Simulation summary

With r2SCAN+rVV10, we obtain for Cs₂SnTeSe₂ (space group C2/m) a Sn–Se nearest-neighbor distance of 2.47 Å, a Sn–Te nearest-neighbor distance of 2.68 Å and a Cs–Se nearest-neighbor distance of 3.64 Å.